Computed values

formula & space group & system & functional & remark & lowest resonance frequency of phonon scattering from scattering phase shifts, sharp and broad resonances alike [THz] \\
\hline
c-boron arsenide & - & $\mathrm{Si_{i}}$, defect charge of +2 & PBEsol (partly with r2SCAN force constants) + T-matrix & not checked against measurements; from a small supercell, whose images affect the defect strongly & 5.3 \\
aluminum antimonide (AlSb) & F-43m & $\mathrm{N_{Sb}}$, q = -1, 1 unpaired spin & PBEsol (partly with r2SCAN force constants) + T-matrix & not checked against measurements; the defect's scattering is probably a little low; a charged defect's resonance can depend on the cell's size; leaves out scattering by the defect's spin or reorientation & 2.8 \\
β-silicon carbide & - & $\mathrm{Ca_{Si}}$, q = -1, 1 unpaired spin & r2SCAN + T-matrix & not checked against measurements; the defect's scattering is probably a little low; a charged defect's resonance can depend on the cell's size; leaves out scattering by the defect's spin or reorientation & 4.9 \\
wurtzite aluminum nitride & - & $\mathrm{Br_{N}}$, defect charge of +2 & PBEsol (partly with r2SCAN force constants) + T-matrix & not checked against measurements; the defect's scattering is probably a little low; a charged defect's resonance can depend on the cell's size & 4.0 \\